Q: What does DFT-r2SCAN give for an AcGe$_{2}$(107) slab [I4$_{1}$/amd, No. 141]?
A: The surface energy is 0.65 J/m^2.

Q: What does DFT-r2SCAN give for an ordered Ga$_{0.25}$Al$_{0.75}$N(11$\bar{1}$) slab [Cm, No. 8]?
A: The surface energy is 2.28 J/m^2.

Q: What does DFT-r2SCAN give for an ilmenite-type VCuO$_{3}$(10$\bar{1}$1) slab [R$\bar{3}$, No. 148]?
A: The surface energy is 0.78 J/m^2.

Q: What does DFT-r2SCAN give for an AlCu$_{8}$Si$_{2}$(0001) slab [P$\bar{3}$m1, No. 164]?
A: The surface energy is 1.14 J/m^2.